* monoclinic Ga₅Y₂ (space group C2/m): DFT-r2SCAN states at the Fermi level per eV per atom of its element (Y 4d) 0.48, states at the Fermi level per eV per atom of its element (Ga 4s) 0.011, states at the Fermi level per eV per atom of its element (Ga 4p) 0.13
* HfTa2Fe3 (space group P4/mmm): DFT-r2SCAN states at the Fermi level per eV per atom of its element (Hf 5d) 0.49, states at the Fermi level per eV per atom of its element (Ta 5d) 0.46, states at the Fermi level per eV per atom of its element (Fe 3d) 0.43
* Zr2Pd9Ge (space group P4/mmm): DFT-r2SCAN states at the Fermi level per eV per atom of its element (Zr 4d) 0.23, states at the Fermi level per eV per atom of its element (Pd 4d) 0.082, states at the Fermi level per eV per atom of its element (Ge 4s) 0.019, states at the Fermi level per eV per atom of its element (Ge 4p) 0.55
* TaFe4Sn (space group F-43m): DFT-r2SCAN states at the Fermi level per eV per atom of its element (Ta 5d) 0.19, states at the Fermi level per eV per atom of its element (Fe 3d) 0.22, states at the Fermi level per eV per atom of its element (Sn 5s) 0.015, states at the Fermi level per eV per atom of its element (Sn 5p) 0.15
* ScZrFeCu (space group F-43m): DFT-r2SCAN states at the Fermi level per eV per atom of its element (Sc 3d) 0.72, states at the Fermi level per eV per atom of its element (Zr 4d) 0.94, states at the Fermi level per eV per atom of its element (Fe 3d) 0.90, states at the Fermi level per eV per atom of its element (Cu 3d) 0.20
* tetragonal CaFeNiP₂ (space group I-4m2): DFT-r2SCAN states at the Fermi level per eV per atom of its element (Ca 3d) 0.23, states at the Fermi level per eV per atom of its element (Fe 3d) 0.65, states at the Fermi level per eV per atom of its element (Ni 3d) 0.33, states at the Fermi level per eV per atom of its element (P 3p) 0.18
* rhombohedral PScTeY (space group R3m): DFT-r2SCAN states at the Fermi level per eV per atom of its element (Y 4d) 0.99, states at the Fermi level per eV per atom of its element (Sc 3d) 0.77, states at the Fermi level per eV per atom of its element (P 3p) 0.058, states at the Fermi level per eV per atom of its element (Te 5s) 0.005, states at the Fermi level per eV per atom of its element (Te 5p) 0.053
* tetragonal Au₅Sb₄ (space group I4/m): r2SCAN+rVV10 states at the Fermi level per eV per atom of its element (Au 5d) 0.13, states at the Fermi level per eV per atom of its element (Sb 5s) 0.047, states at the Fermi level per eV per atom of its element (Sb 5p) 0.70